* HfTaAl6 (space group P4/mmm), (111) surface plane: PBEsol work function 4.22 eV
* Sc10Ge3Sb3 (space group Amm2): r2SCAN bulk modulus 85 GPa
* anticotunnite lithium oxide, O-site As: r2SCAN, against HSE06's band edges peak of the defect's emission 3.43 eV, defect's classical barrier to capture 2.77 eV
* Zr10Al3Sb3 (space group P-62m): r2SCAN theoretical band gap 0.00 eV
* PdCu5Ga2 (space group P-4m2), (112) surface plane: r2SCAN surface energy 1.27 J/m2
* CdBe4Te5 (space group I-4): r2SCAN+rVV10 density 5.34 g/cm³, energy above competing phases 23 meV/atom, cohesive energy 3.39 eV/atom
* NiGeSb (space group Pbca): r2SCAN volume 17.9 Å³/atom
* Sm3Mg7Ga4 (space group C2/m): r2SCAN bulk modulus 56 GPa
* V (vanadium) (space group Pm-3n), without spin polarization: r2SCAN+rVV10 density 6.30 g/cm³, cohesive energy 4.89 eV/atom, states at Fermi level 0.845 per eV per atom; vs measured: V (bcc, Im-3m): density = 6.1 g/cm³, cohesive energy = 123 kcal/mol (heat of sublimation)
* CrSnO2 (space group R-3m), temperature: 300: r2SCAN share of the heat-carrying phonons' scattering that is by four-phonon collisions at 300 K by the Boltzmann equation in r2SCAN 16.2 %, free path beyond which half of the heat is carried at 300 K by the Boltzmann equation in r2SCAN 32.4 nm
* FeNiPt2 (space group P4/mmm): r2SCAN energy of the cheapest swap of two unlike atoms 0.45 eV
* GdAlSi (space group I41md): r2SCAN energy of formation -0.66 eV/atom
* Ca2Bi2Te5 (space group P-3m1): r2SCAN+rVV10 bulk modulus 32 GPa
* BaSr2PbF8 (space group R-3m): r2SCAN volume 17.4 Å³/atom
* TbCoGe (space group Pnma), interstitial H: r2SCAN (remark: 4f moments left out) binding energy of one added H atom 0.28 eV, volume that one added H atom takes up 2.0 Å³, change of the cell's net moment with one H atom added 0.18 μB
* BaZnB2O5 (space group C2): HSE06 net moment 0.00 μB/atom
* Sc5O6 (space group C2/m), (11-1) surface plane: r2SCAN+rVV10 work function 3.04 eV
* NdPd2Si (space group Pnma), (211) surface plane: r2SCAN surface energy 1.25 J/m2
* Ti4N (space group Cmmm): r2SCAN+rVV10 elongation of the equilibrium shape 1.06, flatness of the equilibrium shape 1, share of the equilibrium shape on its main form of face 24 %, mean surface energy of the equilibrium shape 2.457 J/m², formation energy of a 5 nm particle -0.590 eV per atom, sphericity of the equilibrium shape 0.95
* TiNi3Si2 (space group C2/m): r2SCAN density 6.30 g/cm³, energy above competing phases 74 meV/atom, cohesive energy 5.27 eV/atom, states at Fermi level 0.55 per eV per atom
* TaPd6Ag (space group P4/mmm): r2SCAN density 12.54 g/cm³, energy above competing phases -7 meV/atom, cohesive energy 4.76 eV/atom, states at Fermi level 0.58 per eV per atom
* CoZr6Cl15 (space group Im-3m), neutral Cl vacancy, Cl-rich: r2SCAN+rVV10 defect formation energy 4.13 eV
* Zn3N2 (space group Ia-3), (111) surface: r2SCAN ionization energy 4.09 eV
* BaAg2SnTe4 (space group I222): r2SCAN density 5.86 g/cm³, energy above competing phases 22 meV/atom, cohesive energy 3.17 eV/atom
* Zr3SiO8 (space group I-42m), (100) surface plane: r2SCAN surface energy 1.50 J/m2
* Ti4Rh3 (space group R-3), (14-50) surface: r2SCAN work function 4.27 eV
* Ga2SbP (space group I-42d): HSE06+D3 energy of formation -0.31 eV/atom
* ZrFe2Si2 (space group I4/mmm), (001) surface: RPBE adsorption energy of whole H2 in RPBE -0.11 eV
* AlPO4 (aluminum phosphate) (space group P21): LDA net moment 0.00 μB/atom
* Cr4Al (space group I4/mmm): r2SCAN largest atomic moment 2.55 μB, magnetisation 0.00 T, size of the spin polarisation at Fermi level 0.00 %
* RhTe2 (space group Pa-3): HSE06 theoretical band gap 0.00 eV; vs measured: band gap = 0 eV (pyrite type, a metal, no gap)
* NiSnF4 (space group P-1): HSE06 energy of formation -2.35 eV/atom